Calculated properties

Cu_{Al} in Cu2Al3 [P-3m1, no. 164] (Wyckoff multiplicity 2, site symmetry 3m.) was studied in PBEsol + dilute-defect thermodynamics (remark: not checked against measurements), where its effective defect formation energy E_f,eff from the local Arrhenius slope of concentration at 300 °C, stoichiometric compound equals 0.20 eV, its apparent defect formation energy at 300 °C, 0.2 at.% excess Al equals 0.25 eV and its apparent defect formation energy at 300 °C, 0.2 at.% excess Cu equals 0.15 eV.
Within DFT (r2SCAN), a-In-Ga-Zn-O (In:Ga:Zn = 2:3:1) containing an O_i defect (site hosting a peroxide anion at net defect charge 0, cation–O distances 1.94 Å (Ga) and 2.12 Å (In) for one atom, 2.00 Å (Ga) and 2.61 Å (In) for the other) (remark: a learned potential made the glass; not checked against measurements, and a related check on crystals missed; a single hole may be bound too weakly; one site in one model; includes a lasting rearrangement of the glass) is found to have an effective Hubbard correlation energy U of the defect of 0.09 eV.